Simulation summary

bare (001) face of TiSi2 in the C54 structure versus a-SiO2 with an areal OH density of 4.1 nm⁻², initial uptake of dichlorobis(cyclopentadienyl)hafnium with no inhibitor, precursor at 10 Pa | transition-state theory on rev-vdW-DF2//r2SCAN+rVV10 (no better than guessing on published processes) (remark: this method missed its lab check on sticking probabilities; first steps on ideal surfaces, not a film's selectivity; one patch of a glass that a learned potential made; the reference surface relaxed to a lower form; the slab has a lower form; this approach missed its lab check on selectivity; uptake on SiO2 may be too low; uptake on TiSi2(001) may be too high) | log10(rate on TiSi2(001) / rate on SiO2) at 150 °C 3.9 | log10(rate on TiSi2(001) / rate on SiO2) at 250 °C 4.5 | log10(rate on TiSi2(001) / rate on SiO2) at 350 °C 4.9